We ran B2GP-PLYP-D3(BJ)//ωB97X-D3(BJ) on the gas-phase dissociation SnMe2(tBu) → SnMe(tBu) + CH3 (remark: not checked against measurements) and found that its bond dissociation energy at 0 K is 1.65 eV.